Calculated properties

4H-SiC [P63mc], Mg on Si's site next to interstitial F, 4H polytype, charge 0, Cs symmetry, local vibrational mode: the 6th highest of 6, in a phonon gap by DFT-r2SCAN (remark: its lab check passed, but had no case like this) => harmonic isotopic frequency shift on replacing ²⁴Mg with ²⁶Mg at the defect's Mg site -6.3 1/cm, harmonic wavenumber shift on replacing ¹²C with ¹³C at a neighboring site 1.45 Å from the defect F atom -7.8 1/cm
amorphous indium gallium oxide with an atomic In:Ga ratio of 1:5, Ga atom (bonded to 5 O; 3.11 Å from the defect) at an O vacancy (charge 0; the missing O was bonded to 3 Ga; nearest metals Ga at 1.4 Å, Ga at 1.7 Å, Ga at 2.8 Å, Ga at 3.1 Å and Ga at 3.3 Å) by HSE06 on r2SCAN geometries (remark: such values missed their lab check; a learned potential made the glass; includes a lasting rearrangement of the glass) => ⁷¹Ga quadrupolar coupling constant C_Q 9.1 MHz
CH₂OH adsorbed on a Ru(0001) slab already carrying 3.1 Me-amd per nm², 1.59 nm² cell, Me-amd: N,N'-dimethylacetamidinate by rev-vdW-DF2 (remark: this method missed its lab check on clean surfaces; the clean surface's cell may differ in width) => change in adsorption energy relative to the clean surface (positive = weaker binding) 0.47 eV
bare (101) surface of anatase TiO₂, surface Ti atom (bonded to 5 O, and to O of the adsorbate; 0.7 Å below the adsorbate-free surface's top heavy atom) beside intact adsorbed EtOH, adsorbed at a surface density of 0.86 × 10¹⁴ per cm² by r2SCAN on r2SCAN+rVV10 geometries => Bader charge on Ti in the ground state 2.31 e, final-state partial charge on Ti from Bader analysis, including the charge of the core hole 2.10 e
monoclinic O₂Zr, O self-interstitial neighboring Ge on the Zr site (Oᵢ–Ge_{Zr}), charge +2, at a 3-fold site of O, C1 symmetry, atom: the defect's O with the shorter distance to its nearest O, with 1 O and 3 Zr as neighbours by DFT-r2SCAN => Einstein frequency along the stiffest axis (all other atoms fixed) 656 1/cm, single-atom vibrational frequency along the axis of intermediate stiffness with all other atoms frozen 409 1/cm, single-atom vibrational frequency in the softest direction with all other atoms frozen 339 1/cm
amorphous 2:1:3 indium-gallium-zinc oxide, O atom (bonded to 4 In; 3.06 Å from the defect) at an O vacancy holding one H (charge -1; as H on metal; the missing O was bonded to 2 In and 2 Zn; nearest metals Zn at 1.7 Å, In at 1.8 Å, Zn at 2.0 Å, In at 2.4 Å and In at 3.5 Å) by HSE06 on r2SCAN geometries (remark: such values missed their lab check; a learned potential made the glass; it may ionize in a larger cell; metals trap two of the electrons, and in HSE06 such forms are almost never as stable as charge +1) => ¹⁷O C_Q 1.79 MHz
cubic Nb [Im-3m, cubic], vacancy-mediated Na diffusion, substituting for Nb, as a complex with a vacant Nb site by DFT-r2SCAN (remark: not checked against measurements) => migration barrier in all three dimensions 0.75 eV, E_saddle,max (solute hops) − E_min (solute–vacancy pair) 0.07 eV, solute–vacancy binding energy (positive = attractive) 0.59 eV
reaction Rh(EtCp)(cod)* → Rh(cyclo[C(CHCH3)CHCHCHCH])(cod)* + H* on Rh(111) precovered with 5.7 CO per nm², 1.57 nm² cell, cod: 1,5-cyclooctadiene by harmonic transition-state theory on r2SCAN+rVV10//rev-vdW-DF2 (remark: the same calculation in rev-vdW-DF2 missed its lab check on clean surfaces' barriers; any barrier to entering the layer is left out; the slab's lower magnetic state isn't used; may be too fast, as any rise to the separated fragments isn't counted) => log10 of the unblocked reaction probability per gas-surface encounter at 300 °C (no blocking by the layer) 0.0
cubic AlP [F-43m, cubic], Zn_i at the Al-terminated core of the 30° Shockley partial, Burgers vector 1/6⟨112⟩, line along ⟨110⟩, glide plane (111), core structure: glide set, with its core atoms paired along the line, one defect per 15.5 Å of line by HSE06 on r2SCAN geometries (remark: the same calculation in r2SCAN missed its lab check in Si; includes the potential of a charged line, which depends on the cell) => Eb to the dislocation (q = +2, Eb > 0 attractive) 1.22 eV
wet-etch step in which aqueous HF₂⁻ breaks the Ta-O bond of the Ta₂O₅ cluster model TaO(OH)₂-OTaO(OH)₂, 1 further explicit water, [etchant] = 1 M, path with the metal binding the incoming group first by B3LYP-D4/C-PCM (remark: this method missed its lab check; the metal has fewer neighbors than in many solids, so may react far more easily than its film; the metal may hold too few waters; with so few waters the barrier may be far off; ωB97M-V's barriers on metals are below measured ones; forms with a further bridge, which can be much lower, were left out) => free energy difference at 25 °C between the two points that fix the ωB97M-V barrier (upper minus lower) 52.1 kJ mol⁻¹
reaction SiH₃Cl* → SiH₂Cl* + H* on Si-terminated NbSi₂(10-12) precovered with 7.8 CH₃O per nm², 1.53 nm² of surface per periodic cell by harmonic transition-state theory on optB88-vdW//rev-vdW-DF2 (remark: the same calculation in rev-vdW-DF2 missed its lab check on clean surfaces' barriers; the surface itself rearranges; the layer rearranges into a higher form than its reference, and a lower one may exist; the barrier may be far too high, as the top wasn't joined to the reactant; no saddle, as the path falls straight to the products) => log10 of the reverse rate constant in s⁻¹ at 300 °C, per site at unit coverages 6.7, log10 of the unblocked reaction probability per gas-surface encounter at 300 °C (no blocking by the layer) -10.0
reaction MeCpH* → (MeCp)* + H* on Si-terminated ZrSi2(021) (axes c < a < b), MeCpH: 1-methylcyclopentadiene by harmonic transition-state theory on r2SCAN+rVV10//rev-vdW-DF2 (remark: the same calculation in rev-vdW-DF2 missed its lab check on barriers) => 200 °C forward rate constant, log10(k/s⁻¹) 6.4, 300 °C forward rate constant, log10(k/s⁻¹) 7.7, 400 °C forward rate constant, log10(k/s⁻¹) 8.7, log10 of the reverse rate constant in s⁻¹ at 300 °C, per site at unit coverages 4.8, log10 of the reaction probability per gas-surface collision at 300 °C 0.0
thin-film GaN(0001) capacitor (wurtzite phase, VO₂-terminated SrVO₃(001) electrodes, short-circuited), 8 cation layers thick, cubic perovskite SrVO₃ strained to match the film, single domain with abrupt interfaces by r2SCAN+rVV10 (remark: not checked against measurements; an electrode reconstructed; a band edge is near the Fermi level in r2SCAN+rVV10, so carriers may spill into the film) => ratio of the out-of-plane polarization in the middle of the film to that of the bulk 97 %
V_N defect in the interface region of Si₃N₄ on GaN(1-100), in a-Si₃N₄, 3.5 Å from interface 2, site bonded to 3 Si, EF at the GaN VBM, referenced to molecular N₂ by DFT-r2SCAN (remark: one site in one model; the defect moves or rebonds away from this site; not checked against measurements) => defect formation energy in charge state -1 7.18 eV
TiB2 [P6/mmm], Ga migration by the interstitial mechanism by optB86b-vdW on r2SCAN geometries (remark: not checked against measurements; may not be converged with the cell's size) => transition-state solution energy of Ga, highest saddle, vs. elemental bulk Ga 11.92 eV
incoming O atom adsorbed on Mo(321) with 7.2 Cl per nm² already on the surface, 1.11 nm² of surface per periodic cell by r2SCAN+rVV10//rev-vdW-DF2 (remark: the same calculation in rev-vdW-DF2 missed its lab check on clean surfaces) => reaction energy of formation from gaseous H₂O and gaseous H₂ -1.44 eV, change in adsorption energy relative to the clean surface (positive = weaker binding) 0.50 eV